Task: estimate the LAK on r2SCAN geometries result for an O atom (neighbours Ga at 1.84 Å (which has 4 O), Ga at 1.89 Å (4 O), Ga at 2.15 Å (3 O); 3.27 Å from the defect) at an O vacancy holding one H (charge -1; as H on metal; the missing O was bonded to 1 In and 2 Ga; nearest metals In at 1.7 Å, Ga at 1.9 Å, Ga at 1.9 Å, Ga at 3.2 Å and Ga at 3.6 Å) in amorphous In-Ga-Zn oxide (In:Ga:Zn = 1:4:1) (remark: such values missed their lab check; a learned potential made the glass; metals trap two of the electrons, and in HSE06 such forms are almost never as stable as charge +1).
Answer: NQCC C_Q for ¹⁷O 4.71 MHz and EFG asymmetry parameter η 0.65

Q: What does HSE06 ΔSCF on r2SCAN geometries give for a Ga atom (with a share of the trapped electrons; neighbours O at 1.84, 1.92 and 1.96 Å; nearest metal In at 2.62 Å; 1.5 Å from the defect) at an O vacancy holding one H (charge -1; as H on metal; the missing O was bonded to 2 In and 1 Ga; nearest metals Ga at 1.5 Å, In at 1.8 Å, In at 2.3 Å, Ga at 3.0 Å and Ga at 3.3 Å) in amorphous In-Ga oxide (In:Ga = 1:1) (remark: not checked against measurements; a learned potential made the glass; it may ionize in a larger cell; metals trap two of the electrons, and in HSE06 such forms are almost never as stable as charge +1; without the cell's charged background, about 0.2 eV higher per unit of positive charge)?
A: The Ga 2p binding energy relative to the average for gallium in the defect-free film is -0.47 eV.

Q: What does r2SCAN-D4//ωB97X-D3(BJ) give for the reactant complex of the gas-phase abstraction Ta((CH3)3CN)(N(CH3)2)3 + OH → Ta((CH3)3CN)(CH3NCH2)(N(CH3)2)2 + H2O (spin doublet) (remark: not checked against measurements)?
A: The enthalpy at 298 K with respect to the infinitely separated reactants is -227.5 kJ/mol.

Q: What does r2SCAN+rVV10 give for one H atom on free-standing monolayer h-BN with a six-atom hole (one ring) whose 6 rim atoms each carry one H (remark: barely checked against measurements)?
A: The adsorption energy at the most favorable site (isolated-atom reference, positive if exothermic) is 0.49 eV, the deepest-site energy with respect to half a H₂ molecule is 1.84 eV and the change in adsorption energy from the pristine sheet to the deepest site, negative if more strongly bound is -0.41 eV.

Q: What does r2SCAN ΔSCF on r2SCAN+rVV10 geometries give for a Hf atom (bonded to 4 Cl, and to 2 O of the surface) of intact adsorbed HfCl4 on hydroxylated hexagonal La₂O₃(0001) (10.0 OH/nm²) (areal coverage of 0.83 per square nanometer) (remark: not checked against measurements; one of several forms of this termination; the surface is metastable, as it has a lower form; a bond of the surface opens; less sure for a transition metal in a compound)?
A: The initial-state term of ΔEB(Hf 4f7/2) relative to Hf attached to 4 Cl in HfCl₄ gas is -2.77 eV.

Q: What does r2SCAN on r2SCAN+rVV10 geometries give for a C atom (bonded to 2 C and F, and to Zr of the surface) of intact adsorbed hexafluorobutadiene on bare monoclinic-phase ZrO₂ (-111) substrate (areal coverage of 0.75 per square nanometer) (remark: at best metastable, as a reacted form is lower)?
A: The C Bader charge (ground state) is 0.29 e, the Q_Bader of C (final state, incl. core-hole charge) is -0.56 e and the ΔN_Bader of the adsorbate (core-hole state minus ground state, overestimates charge transfer) is 0.31.

Task: estimate the PBEsol on HSE06 geometries result for the selenium-germanium pair (Se_Si–Ge_Si) in diamond cubic elemental silicon in Fd-3m (charge +1, spin 1/2, about C3v symmetry, nucleus: Si with 3 Si at 2.34 to 2.35 Å and 1 Se at 2.51 Å, 4.21 Å from the atom with the most spin, mean of 3 alike) (remark: probably depends on the cell's size; the isotropic part lacks core polarization).
Answer: ²⁹Si isotropic hyperfine coupling constant -13.5 MHz and anisotropic part b of the silicon-29 hyperfine interaction (where A∥ = a + 2b) -9.51 MHz

Q: What does r2SCAN+rVV10 give for the band of the O-H stretch of hydrogen-bonded OH bonded to Hf and Si (one mode per cell) at the reacting site before the step O-HfCl3* + HCOOH → O-HfCl2(O2CH)* + HCl (earlier: HfCl4 binds at O-H and loses Cl as HCl) on SiO₂(101) (α-cristobalite, 4.9 single silanols/nm²) (supercell cross-section 1.6 nm²) (remark: not checked against measurements)?
A: The integrated IR absorption intensity per cell, polarised along the surface normal is 0.1 km/mol.

Task: estimate the LAK on r2SCAN geometries result for a Ga atom (neighbours O at 1.86, 1.86, 1.97 and 2.01 Å; nearest metal Ga at 2.66 Å; 1.8 Å from the defect) at an O vacancy with one H 3.0 Å away (charge 0; as H on metal; the missing O was bonded to 3 Ga; the metals nearest to the vacant site are Ga at 1.2 Å, Ga at 1.8 Å, Ga at 2.5 Å, Ga at 3.1 Å and Ga at 3.2 Å) in Ga₂O₃ (amorphous) (remark: not checked against measurements; a learned potential made the glass; the isotropic part lacks core polarization; this form is never the stable one in HSE06).
Answer: a_iso for ⁶⁹Ga 352 MHz, principal hyperfine parameter Aii(⁶⁹Ga), smallest by absolute value 318 MHz, intermediate-magnitude principal value of the ⁶⁹Ga hyperfine tensor 324 MHz and ⁶⁹Ga hyperfine tensor eigenvalue of greatest magnitude 414 MHz

Q: What does ωB97M-V/SMD//B3LYP-D4 give for the intermediate in the aqueous oxidation of the Si-P bond of SiH2(OH)-PH2 (a cluster model of phosphorus-doped silicon) by ClO⁻ (3 further explicit waters, etchant at 1 mol/L, multistep oxidation; at this point: adduct)?
A: The Wiberg bond index of the Si–P bond to the leaving group is 0.90, the IAO charge on the central Si atom is 1.00 e and the intrinsic atomic orbital (IAO) charge of the departing phosphorus is -0.23 e.

Q: What does rev-vdW-DF2 give for HfH(NH₂) adsorbed on HfN(100) exposing both Hf and N atoms?
A: The net QTAIM charge on the adsorbate is -0.29 e, the work-function difference between the surface with and without the adsorbate, one adsorbate per 1.03 nm² is -0.02 eV and the maximum harmonic vibrational wavenumber of the adsorbate is 3394 cm⁻¹.

Task: estimate the r2SCAN result for diffusion of the interstitial F along the Σ5 (310)[001] symmetric tilt grain boundary in θ-CuAl2 (remark: not checked against measurements).
Answer: Em along [001] 0.25 eV, Em along [1-30] 1.57 eV, lowest activation energy for migration along the boundary minus that in the bulk -0.01 eV and migration barrier in the easiest direction minus the bulk's, plus the segregation energy -0.11 eV

Q: What does PBEsol give for barium-doped Hf₀.₅Zr₀.₅O₂ in the polar Pca2_1 phase, Ba on 3.12% of cation sites with compensating V_O on 1.56% of O sites (film orientation (001), biaxial strain 0%, one Zr₁₆Hf₁₅BaO₆₃ SQS, switching path: uniform, via tetragonal) (remark: the same calculation in r2SCAN+rVV10 missed its lab check; the tetragonal structure is no minimum here, so the path may pass by others; real films switch at far lower fields)?
A: The Ec (intrinsic, max. path slope, forward) is 12.1 MV/cm and the intrinsic coercive field from the maximum slope of the switching path, backward is 5.9 MV/cm.

Task: estimate the HSE06 ΔSCF on r2SCAN+rVV10 geometries result for a C atom (bonded to H, O and 2 C) of intact adsorbed iPrOH on fluorinated anatase TiO2(101), with 5.2 terminal F and 5.2 bridging F per nm² (coverage 0.86 per nm²) (remark: not checked against measurements).
Answer: core-level shift of C 1s relative to C bonded to H, O and 2 C in gaseous iPrOH 0.71 eV

Task: estimate the r2SCAN result for an O atom (bonded to 1 In and 3 Zn; 3.24 Å from the defect) at an O vacancy (charge 0; the missing O was bonded to 4 Zn; nearest metals Zn at 1.6 Å, Zn at 1.8 Å, Zn at 1.9 Å, Zn at 2.6 Å and Ga at 3.5 Å) in amorphous In-Ga-Zn oxide (In:Ga:Zn = 1:3:6) (remark: such values missed their lab check; a learned potential made the glass).
Answer: NQCC C_Q for ¹⁷O -1.00 MHz and EFG asymmetry parameter η 0.79

Task: estimate the rev-vdW-DF2 result for atomic C adlayer on Rh(100) (cell cross-section 1.16 nm^2) (remark: the surface itself rearranges).
Answer: adsorbate formation energy averaged over the layer, 15.5 nm⁻², with chemical potentials set by CH₄(g) and H₂(g) 1.50 eV